Compound & Case & Method & Remark & Si(attacked)–N(molecule) distance [Å] \\
\hline
porous carbon-doped oxide (SiCOH) with a methyl-to-silicon ratio of 2:3 (Si$_{27}$C$_{18}$O$_{45}$H$_{54}$ supercell) & reaction Si-CH3 + NH3 → Si-NH2 + CH4 of one molecule with one Si-CH3 bond, in the product state for a single 1.84 Å bond selected for its low transition-state energy, attacked Si coordinated by 3 O and 1 C, leaving C by 3 H and 1 Si at 109°, 112° and 112° to that bond & r2SCAN+rVV10 & the glass is a bond-switching model & 1.69 \\
hydrogenated amorphous silicon nitride (SiN:H) with 20% H (modelled as Si44N62H26) & reaction Si-H + NH3 → Si-NH2 + H2 of one molecule with one Si-H bond, at one 1.48 Å bond picked for a low transition state, with the attacked Si bonded to H at 1.48, N at 1.72, N at 1.73 and N at 1.75 Å, and the leaving H to 1 Si, in the product & r2SCAN+rVV10 & the glass is a bond-switching model & 1.71 \\